Computed values

InGaPSb (space group Cm), (010) surface, 4.2 Å film by PBEsol+D3 => calculated band gap 1.53 eV
Ag4La5 (space group C2/m), (010) face, 6.0 Å film by r²SCAN => calculated band gap 0.00 eV
LiSrP (space group P-6m2), (11-20) surface, 8.5 Å film by HSE => calculated band gap 1.01 eV
FeSc2Mg (space group P4/mmm), (110) face, 4.4 Å film by HSEsol => calculated band gap 0.00 eV
V5NbC4 (space group P4/m) by r²SCAN => calculated band gap 0.00 eV
BeLiNaGeSe4 (space group I-4) by HSE => calculated band gap 3.10 eV
SrGeF6 (space group Fm-3m), (110) face, 8.9 Å film by HISS => calculated band gap 7.86 eV
Ni2NbTiSi4 (space group P4mm) by HSE => calculated band gap 0.00 eV
SrPO3F (space group P21/c), (001) face, 6.9 Å film by r2SCAN+D3(BJ)-ATM => calculated band gap 5.79 eV
Cr3C (space group Pnma), (001) face, 6.7 Å film by HSE => calculated band gap 0.00 eV
BaNCOI (space group Pnma), (001) face, 17.7 Å film by HSE12s => calculated band gap 4.98 eV
GaAlAgPd6 (space group Fmm2) by HSE => calculated band gap 0.00 eV
ReUB4 (space group Cmmm), (010) face, 13.9 Å film by rVV10+SOC => calculated band gap 0.00 eV
TiWCu (space group P4/nmm) by rMS-RPBEl => calculated band gap 0.00 eV
ZrInSb2 (space group Amm2) by r²SCAN => calculated band gap 0.00 eV
SnRuLa3, thin film exposing the (010) face, about 7 Å thick (on the ordered crystal's own axes) by HSE => calculated band gap 0.00 eV